Within HSE06 at r2SCAN's lattice, the vacancy-F pair (VSi–FC) in 4H-SiC (4H polytype, charge 0, C1 but nearly Cs symmetry, atom: the defect's F, with 3 Si as neighbours) is found to have a highest local vibrational mode (LVM) frequency with only this atom allowed to move of 303 cm-1. Within r²SCAN, the C-C pair (CO–CO) in polar orthorhombic HfO2 [Pca21] (charge +4, at a 4-fold site of O, C1 symmetry, local vibrational mode: the 4th highest of 4) (remark: may lie within the host's longitudinal optical band) is found to have a proportion of the vibrational mode's kinetic energy carried by the other atom of the defect's C pair of 0.47, a fraction of the mode's kinetic energy on an O atom 1.37 Å from the defect's C (larger fraction of 2 such atoms) of 0.15, a mode kinetic energy fraction on O at 1.37 Å from the defect C atom (lower value of 2 such neighbors) of 0.11 and a kinetic energy distribution (KED) fraction for one of the two C atoms in the defect of 0.10. Within r2SCAN molecular dynamics, the recoil ejection of Mo from the surface of pristine Mo(110) after an uptake of 3.6 S atoms nm⁻² (Mo kicked along the outward surface normal with 8.081 eV, bonded by 10 Mo-Mo and 1 Mo-S bonds, 1.68 Å beneath the topmost atom, 0.84 nm² supercell, T = 0 K, single trajectory) is found to have a vertical rise Δz of Mo at 14.41 fs of 0.57 angstrom, a vertical rise Δz of Mo at 26.91 fs of 1.01 angstrom, a vertical rise Δz of Mo at 43.68 fs of 1.54 angstrom, a vertical rise Δz of Mo at 62.7 fs of 2.08 angstrom, a vertical rise Δz of Mo at 80.9 fs of 2.52 angstrom and a vertical rise Δz of Mo at 106.01 fs of 3.03 angstrom. Within LDA, rocksalt-structured GaN with 4.17% of its cation sites taken by Mg and 2.08% by Ta (stress-free, Ga45Mg2TaN48 SQS supercell, one configuration) (remark: the same calculation in r2SCAN+rVV10 missed its lab check) is found to have a relative energy with respect to the wurtzite phase of 775.9 meV per formula unit.